crystal  symmetry  case  functional  remark  result
Pd3Ru  Pm-3m  at the lattice parameters of FePd3  LDA  -  N(E) within ~0.2 eV of EF 1.564 states/eV per atom
HfZrSi2  P4/mmm  +3% uniaxial strain along [100], other dimensions held  WC  -  N(E) within ~0.2 eV of EF 0.259 states/eV per atom; ⟨vF⟩ 3.788 10⁵ m/s
VCrMnGe  F-43m  -2.4% uniaxial strain along [110]  r²SCAN  doubtful  N(E) within ~0.2 eV of EF 0.527 states/eV per atom; ⟨vF⟩ 2.479 10⁵ m/s; spin polarization near EF -99.40 %; largest on-site spin moment 1.822 μB; energy difference ΔE with respect to the unstrained lattice 5.445 meV atom⁻¹; uniaxial stress (+ tensile, − compressive) -5.929 GPa
Al5Rh2Ti  Cm  uniaxially strained by +1.6% along [001], zero transverse strain  r²SCAN  -  N(E) within ~0.2 eV of EF 0.490 states/eV per atom; energy difference ΔE with respect to the unstrained lattice 2.829 meV atom⁻¹; uniaxial stress (+ tensile, − compressive) 3.692 GPa